compound & space group & case & functional & average distance between the defect Si atom and 6 neighboring O atoms [angstrom] \\
\hline
rhombohedral lanthanum aluminum oxide & R$\bar{3}$c & silicon-hafnium pair (Si$_{\mathrm{Al}}$–Hf$_{\mathrm{Al}}$), C1 geometry, q = +2 & RPBE at r2SCAN's lattice & 1.811 \\